Simulation summary

compound, symmetry, case, method, remark, result
reaction Rh(CH2CHCHCH2)(Cp)* → Rh(cyclo[CCHCHCHCH])(CH2CHCHCH2)* + H* on Rh(111) precovered with 10.2 O per nm², -, surface cell area 1.57 nm², RPBE//rev-vdW-DF2, "an adsorbate's ring lies on the surface, and has nearly left its metal; only an estimate, as no saddle converged; the reactant is unbound in this method, so this means little", forward activation barrier from the adsorbed reactant 0.81 eV
α-cristobalite SiO2(101) with 4.9 single silanols per nm², -, "reaction O-AlBr2* + NH3 → O-AlBr(NH2)* + HBr (co-reactant's ligand exchange; following O-H* + AlBr3 → O-AlBr2* + HBr; the grafted Al is bonded to one O and one OH of the surface), 1.63 nm² cell", r²SCAN+rVV10, includes a rearrangement of the surface, vibrational zero-point contribution to the adsorption energy ΔE_ads in the pre-reaction complex 0.11 eV
tetragonal N5 Ta4, "I4/m, no. 87", tantalum-site tungsten, r2SCAN, not checked against measurements, solution energy of W relative to bulk W and bulk Ta 2.21 eV
formation of Al(CH3)2* and H* from AlH(CH3)2* on the Al/Ir-terminated IrAl(110) slab with CH3 preadsorbed at a surface density of 7.8 nm⁻², -, surface cell area 1.02 nm², optB88-vdW//rev-vdW-DF2, "the same calculation in rev-vdW-DF2 missed its lab check on clean surfaces' barriers; an adsorbed state may be short-lived; the surface itself rearranges; the layer rearranges into a higher form than its reference, and a lower one may exist", forward activation barrier from the adsorbed reactant 1.07 eV; activation energy of the reverse reaction from the separately adsorbed products 1.34 eV
the gas-phase reaction Ni(PF3)4 → Ni(PF3)3 + PF3, -, -, a collision-limit estimate on ωB97M(2)//PBE0-D3(BJ) with Lindemann falloff, not checked against measurements, "common logarithm of an upper bound to k in s⁻¹ at 300 °C, N2 bath gas at 100 Pa 2.8"
monoclinic HfO2, P21/c, "C on O's site next to Sn on Hf's site, on the O site with 3 Hf neighbours at a mean 2.08 Å, net spin 1 μB at charge +1 and 2 μB at charge 0", HSE06, one charge is never the lowest (negative U); the spin is unsure; one vibration describes it poorly; from an extrapolated curve; such values missed their lab check, dimensionless Huang–Rhys coupling constant S for the defect relaxing in charge state 0 from its charge +1 geometry 110
tetragonal Al2 Cu1, "I4/mcm, no. 140", "nickel atoms randomly occupying copper lattice sites, c = 6.2/100 per lattice site, or 19% relative to Cu sites only", PBEsol, -, minimum Ni–Ni nearest-neighbor distance 2.43 Å; shortest Ni–Cu distance 2.39 Å; shortest Ni–Al distance 2.46 Å; minimum Cu–Cu nearest-neighbor distance 2.37 Å; shortest Cu–Al distance 2.50 Å; minimum Al–Al nearest-neighbor distance 2.69 Å
slab of Ge(110) whose top-layer atoms are each capped with one H, -, "etch step (*Ge)(*GeH)2Ge• + CCl4(g) → (*Ge)(*GeH)2GeCl + CCl3(g) (the dangling bond taking Cl from CCl4), 1.36 nm² surface cell", r²SCAN+rVV10, -, ZPE correction to the activation energy from the adsorbed state -0.01 eV; zero-point energy correction to the TS energy with respect to the isolated reactants -0.01 eV; ZPE(adsorbed reactant state) − ZPE(separated reactants) 0 eV; change in zero-point energy from isolated reactants to isolated products -0.02 eV